Calculated properties

With HSE06 hybrid DFT, we obtain for Sn2MnO2Cl2 [C2/m, No. 12] (magnetic ordering: UUD) a calculated energy gap of 3.35 eV.
With HSE06 hybrid DFT, we obtain for Pb3Mg3Se2Te4 [Cm] a calculated energy gap of 1.75 eV.
Calculations on TaW5 [P4/mmm, No. 123] ((001) in-plane biaxial strain of -1%) with DFT (PBEsol) yield a calculated energy gap of 0.00 eV.
Calculations on silicon tetrahydride [I-43m, No. 217] with revPBE0 yield a calculated energy gap of 9.14 eV.